{"compound": "Tl-doped InP (F-43m, 6.25% of In sites substituted, 1.2×10²¹ cm⁻³)", "system": "periodic dopant array, charge state q = 0, cell fixed to the undoped r2SCAN+rVV10 lattice, no SOC", "method": "TASK on r2SCAN geometries", "remark": "the same calculation in HSE06 missed its lab check", "computed change in Eg with doping (host-like valence edge to host-like conduction edge) [eV]": -0.173}
{"compound": "2H-WS2 (P63/mmc) containing 2.3×10²¹ cm⁻³ substitutional Sb_S defects (6.25% of S sites)", "system": "bulk layered structure, periodically repeated neutral impurities, r2SCAN+rVV10 lattice of the pure host, spin-orbit coupling not included", "method": "HSE06 on r2SCAN+rVV10 geometries", "remark": "not checked against measurements; its carriers are neither clearly free nor bound", "computed change in Eg with doping (host-like valence edge to host-like conduction edge) [eV]": -0.243}
{"compound": "2H-WSe2 (space group P63/mmc) with Os replacing 4.17% of the W atoms (6.7×10²⁰ cm⁻³)", "system": "bulk layered crystal, periodic neutral dopants, undoped r2SCAN+rVV10 lattice, site symmetry mm2, no SOC", "method": "LAK on r2SCAN+rVV10 geometries", "remark": "not checked against measurements; other states lie between the host-like edges", "computed change in Eg with doping (host-like valence edge to host-like conduction edge) [eV]": 0.033}
{"compound": "GaSb (F-43m) at a substitutional Si doping level of 5.5×10²⁰ cm⁻³ (Ga-site dopant fraction x = 3.12%)", "system": "periodic dopant array, charge state q = 0, cell fixed to the undoped r2SCAN+rVV10 lattice, no SOC", "method": "LAK on r2SCAN geometries", "remark": "the same calculation in HSE06 missed its lab check", "computed change in Eg with doping (host-like valence edge to host-like conduction edge) [eV]": -0.035}
{"compound": "2H-MoS2 (space group P63/mmc) with Re replacing 4.17% of the Mo atoms (7.7×10²⁰ cm⁻³)", "system": "bulk layered structure, periodically repeated neutral impurities, r2SCAN+rVV10 lattice of the pure host, spin-orbit coupling not included", "method": "LAK on r2SCAN+rVV10 geometries", "remark": "the same calculation in HSE06 missed its lab check", "computed change in Eg with doping (host-like valence edge to host-like conduction edge) [eV]": -0.005}
{"compound": "InSb (F-43m) at a substitutional N doping level of 9.0×10²⁰ cm⁻³ (Sb-site dopant fraction x = 6.25%)", "system": "periodic dopant array, charge state q = 0, cell fixed to the undoped r2SCAN+rVV10 lattice, no SOC", "method": "TASK on r2SCAN geometries", "remark": "the same calculation in HSE06 missed its lab check; the doped cell's gap is inverted; the doped cell is a semimetal", "computed change in Eg with doping (host-like valence edge to host-like conduction edge) [eV]": -0.756}